{"compound": "cubic CoSi₂", "space_group": "Fm3̄m", "system": "cleavage along a (111) plane doped with Sn at Si sites, fluorite-type structure, 2.05 Sn per nm² or 1 per 4 primitive cells of the plane, neutral cell, cut between atomic planes 1.53 Å apart, with Si outermost on both sides, with Sn on the relaxed surface after cleaving", "method": "DFT (r2SCAN)", "q_Bader(Sn) [e]": 0.45, "shortest Sn-Co interatomic distance [Å]": 2.545, "z(Sn) − z(topmost host atom) [Å]": 0.67}
{"compound": "pristine (001) facet of C54-type TiSi₂", "system": "Sn atom (in Cl2Sn; bonded to 2 Cl, and to 2 Si and 2 Ti of the surface) of reacted SnCl4 (split into Cl2Sn (on Si and Ti) and 2 × Cl (on Ti)), coverage 0.64 per nm²", "method": "r2SCAN on r2SCAN+rVV10 geometries", "remark": "the thin slab distorts; the surface is metastable, as it has a lower form; other products may be lower", "Bader atomic charge q(Sn) in the electronic ground state [e]": 0.69, "atoms-in-molecules (AIM) charge on Sn with the core vacancy present and its charge counted [e]": 0.53, "gain in QTAIM electron population of the adsorbate due to the core hole (exaggerates the charge transfer)": 1.14}